Calculations on ZnSc2Ga2O7 (P63mc) with DFT-r2SCAN yield a ρ_calc of 5.05 g/cm3, a signed distance to the hull of all other phases (positive above) of 42 meV atom⁻¹ and an atomization energy per atom of 5.66 eV per atom.

With r²SCAN+rVV10, we obtain for KGeBr3 (R3c) a ρ_calc of 3.45 g/cm3, a signed distance to the hull of all other phases (positive above) of 23 meV atom⁻¹ and an atomization energy per atom of 3.02 eV per atom.

With DFT-r2SCAN, we obtain for ZrYSi₂ (#31) a ρ_calc of 5.02 g/cm3, a signed distance to the hull of all other phases (positive above) of 42 meV atom⁻¹, an atomization energy per atom of 5.69 eV per atom and a DOS at the Fermi level of 0.45 per eV per atom.

Calculations on IrRhP (#216) with DFT-r2SCAN yield a ρ_calc of 12.84 g/cm3, a signed distance to the hull of all other phases (positive above) of -5 meV atom⁻¹, an atomization energy per atom of 5.98 eV per atom and a DOS at the Fermi level of 0.27 per eV per atom.

Calculations on Zr₂LiTe₃ (#194) with r²SCAN+rVV10 yield a ρ_calc of 6.50 g/cm3, a signed distance to the hull of all other phases (positive above) of 50 meV atom⁻¹, an atomization energy per atom of 4.57 eV per atom and a DOS at the Fermi level of 0.62 per eV per atom.

With DFT-r2SCAN, we obtain for LaScGe (I4/mmm) a ρ_calc of 5.45 g/cm3, a signed distance to the hull of all other phases (positive above) of -39 meV atom⁻¹ and a DOS at the Fermi level of 0.51 per eV per atom.

Calculations on Sr2MnO4 (I4/mmm) with r²SCAN+U yield a ρ_calc of 5.45 g/cm3 and a signed distance to the hull of all other phases (positive above) of -6 meV atom⁻¹.

With DFT-r2SCAN, we obtain for LaPd2Al (Pnma) a ρ_calc of 7.84 g/cm3, a signed distance to the hull of all other phases (positive above) of -8 meV atom⁻¹, an atomization energy per atom of 4.84 eV per atom and a DOS at the Fermi level of 0.47 per eV per atom.